Simulation summary

crystal	space group	system	method	remark	result
cubic copper (Cu)	No. 225	complex of two tantalum atoms replacing two copper atoms, 108-site cell, d_pair = 4.42 Å, site-to-site distance 4.37 Å, 2 host neighbors in common	DFT (r2SCAN)	this method missed its lab check on indium's pairs in Cu and Ag; the interaction reaches far, so further shells and periodic images may matter	binding energy (positive for attraction) 0.189 eV
monoclinic gallia	-	(Be(Ga)–Va(Ga)) defect complex, charge -1, spin 1/2, on the Ga site with 4 O at a mean 1.84 Å and the Ga site with 6 O at a mean 2.00 Å, about C1 symmetry, nucleus: Ga with 5 O at 1.86 to 2.05 Å, 2.72 Å from the atom with the most spin	hybrid DFT (HSE06)	this charge is never the stable one; the ground state is unsure	nuclear quadrupole coupling constant (NQCC) of gallium-69 17.8 MHz; ηQ 0.82; net spin within the atom's Voronoi cell 0.002 electrons; site-projected net spin of s character (PAW sphere) -0.001 electrons; atomic d spin population ρd (PAW sphere) 0.001 electrons
bare MgO(100)	-	N atom (bonded to 2 C and Hf, and to Mg of the surface; one of 3 alike) of intact adsorbed Hf(NEtMe)4, coverage 0.71 per nm²	r2SCAN ΔSCF on r2SCAN+rVV10 geometries	not checked against measurements	N 1s CLS (reference: N bound to 2 C and 1 Hf in gas-phase TEMAHf) -0.45 eV; initial-state N 1s CLS (ref. N bound to 2 C and Hf in TEMAH gas) 0.34 eV; final-state contribution to the N 1s core-level shift relative to N bonded to 2 C and Hf in gas-phase Hf(NEtMe)4 -0.79 eV
cubic nickel monoaluminide (NiAl)	No. 221	Si randomly substituted for Al, concentration 50% on the aluminum sublattice, 25.0 per 100 sites overall	r2SCAN on PBEsol geometries	-	approximate relative contribution of nickel to the PDOS at EF 86 %; approximate relative contribution of aluminum to the PDOS at EF 5 %; approximate relative contribution of silicon to the PDOS at EF 9 %
thermal ALD, film: HfN, starting surface: HfN(100), mixed Hf/N termination, pulse sequence: HfI4, NH3	-	doses: 10 Pa for 2 s then 100 Pa for 10 s, with 5 s purges	a mean-field microkinetic model on RPBE//rev-vdW-DF2 (worse than guessing on published processes)	this model missed its lab check; the model lacks some of a nitride's states, so a lack of growth may be false; saturation is unsure, as dense layers rebuild the surface; no growth of HfN; that may be false, as this functional puts deposition too far uphill	net areal density of Hf atoms added per cycle at 400 °C 0.039 atoms/nm²; net areal density of N atoms added per cycle at 400 °C 0.052 atoms/nm²
zinc blende gallium(III) phosphide	No. 216	(N(P)–Va(P)) defect complex, charge +1, C1 symmetry, local vibrational mode: the highest of 3, mainly a stretch of Ga-N	DFT (r2SCAN)	-	KE(defect N)/KE(mode) 0.91; fractional contribution to the mode kinetic energy from a Ga neighbour 1.97 Å away from the N of the defect 0.07; angle of the mode eigenvector to a ⟨111⟩ axis at the defect's nitrogen atom 19 °
reaction AlH3(N(CH3)3)* → AlH2(N(CH3)3)* + H* on Al-terminated Al3Ta(110) precovered with 7.2 CH3 per nm²	-	periodic surface cell of 1.4 square nanometres	r2SCAN+rVV10//rev-vdW-DF2	the same calculation in rev-vdW-DF2 missed its lab check on clean surfaces' barriers; the layer has a lower arrangement that the search missed; only an estimate, as no saddle converged; the clean surface's value is doubtful	change in apparent activation energy relative to the clean surface, both measured from the gas phase 0.34 eV
gas-phase dissociative ionization e⁻ + ZnCl2(OMe2) → ZnCl2⁺ + Me2O + 2 e⁻	-	-	CCSD(T)//ωB97X-D3(BJ)	not checked against measurements	thermodynamic threshold energy at 0 K 12.57 eV
N_O accompanied by added F near the interface of an a-SiO2 layer on a-InGaZnO4 (model #2)	-	distance from interface 1 into the amorphous InGaZnO4: 1.5 Å	hybrid DFT (HSE06)	one site in one model; one charge is only metastable; the glass itself may hold the carrier; this method missed its lab check	E(-1/-2) − EV, with EV of amorphous InGaZnO4 3.21 eV
α-germanium	-	Co(Ge), at the measured lattice, charge 0, spin 1/2, about C3v symmetry, nucleus: Co with 4 Ge at 2.35 to 2.38 Å, part of the defect and with the most spin	PBEsol on HSE06 geometries	another electronic state than HSE06's; may be spin-contaminated	net spin within the atom's Voronoi cell 0.920 electrons
Ni impurity in a Σ7 [-111](321) symmetric tilt boundary of FCC Rh	-	replacing Rh, 3.7 solute atoms per nm²	LDA + Landauer transport	the same calculation in r2SCAN missed its lab check on pure metals' clean boundaries; what a magnetic solute adds depends strongly on the functional; the functionals differ on the solute's moment; may not be converged; its magnetic state is unsure	RA of the spin-up channel alone 0.913 fΩ m²; spin-down specific resistance 0.913 fΩ m²
interstitial Sb in amorphous Ta4N	-	largest interstitial voids as initial sites, relaxed, arithmetic mean over sites	PBEsol on r2SCAN geometries	not checked against measurements; a learned potential made the glass; the glass settled further at some sites	formation energy in the Sb-rich limit (bulk Sb reference) -0.21 eV
amorphous In-Ga-Zn-O (In:Ga:Zn = 2:1:2)	-	Ga atom (with a share of the trapped electrons; neighbours O at 1.85, 1.85 and 1.91 Å; nearest metal Zn at 2.72 Å; 1.6 Å from the defect) at an O vacancy (charge 0; the missing O was bonded to 1 In, 1 Ga and 1 Zn; nearest metals Ga at 1.6 Å, In at 1.6 Å, Zn at 2.0 Å, In at 3.3 Å and Zn at 3.4 Å)	LAK on r2SCAN geometries	such values missed their lab check; a learned potential made the glass	⁷¹Ga quadrupolar coupling constant C_Q 11.0 MHz; asymmetry parameter η of the electric field gradient tensor 0.70
cubic ruthenium monosilicide (RuSi)	No. 221	shear plane (112), shear direction [-1-11], remaining stresses zero	DFT (r2SCAN)	not checked against measurements; approximate; only a few wavevectors were tested	σ_true at first loss of stability (by phonon softening) 18.6 GPa; shear strain (engineering) at the first loss of stability 16.7 %
antipolar orthorhombic (Pbca) ZrO2	-	clamped to the polar phase's (011) plane at -2% biaxial strain, in its own lowest orientation	DFT-LDA	not checked against measurements	shortest pseudocubic lattice parameter 4.999 Å; median of the three pseudocubic lattice parameters 5.024 Å; longest cell edge in the pseudocubic setting 5.109 Å
bulk ZnO (P63mc) in which vanadium occupies 6.25% of the zinc positions (impurity density 2.6×10²¹ cm⁻³)	-	periodic charge-neutral doping, pristine r2SCAN lattice constants, SOC not included	DFT (r2SCAN)	not checked against measurements	dopant-induced shift ΔE of the lowest-lying sublevel of the majority-spin valence-band edge -0.617 eV; spectral weight, lowest split VBM level (majority spin) 8 %; energy shift on doping of the second-lowest component of the split valence band maximum in the majority-spin channel -0.034 eV; VBM spectral weight in the second lowest of its split levels (majority spin) 72 %; energy shift on doping of the third-lowest valence-band-edge state, majority spin 3.705 eV; spectral weight of the third-lowest VBM-derived level (majority spin) 9 %